DFT results

With r2SCAN+rVV10, we obtain for a neutral vacant Ti site in Ti2MnCo (space group No. 225) (vs. pure elements, 32 atoms/cell) (remark: doubtful: it includes the strain energy of another functional's geometry) a formation energy of 4.17 eV.

Calculations on a neutral vacant C site (next to 1 Ga and 3 V) in GaVC2 (space group No. 160) (vs. pure elements, 28 atoms/cell) with DFT (PBEsol) (remark: doubtful: it includes the strain energy of another functional's geometry) yield a formation energy of 1.61 eV.

With DFT (PBE), we obtain for a neutral vacant Zn site (site 3 of 5) in MgZn5O6 (space group No. 156) (vs. pure elements, 36 atoms/cell) a formation energy of 5.36 eV.

With PET-OMAD-S+D3(BJ) (machine-learned potential), we obtain for neutral antisite Ta on the Nb sublattice in ordered Ta0.5Nb0.5P (space group No. 7) (vs. pure elements, 32 atoms/cell) a formation energy of 0.11 eV.

With DFT (PBE), we obtain for neutral antisite Ge on the Sn sublattice in ordered Ge0.875Sn0.125 (space group No. 156) (+3% biaxial (0001) strain, 32-atom supercell, Sn-rich conditions) a formation energy of -0.04 eV.

Calculations on a neutral vacant Mo site (site 2 of 2) in delta-MoN (space group No. 186) (supercell of 32 atoms, under nitrogen-rich conditions) with r2SCAN meta-GGA yield a formation energy of 0.10 eV.

Calculations on a neutral native In interstitial in ordered Ga0.25In0.75N (space group No. 215) (vs. pure elements, 32 atoms/cell) with DFT (PBE) yield a formation energy of 5.63 eV.

With DFT (PBE), we obtain for a neutral Si vacancy (site 9 of 9) in GeSi9 (space group Cm) (30-atom cell, Si-rich) (remark: doubtful: it includes the strain energy of another functional's geometry) a formation energy of 2.27 eV.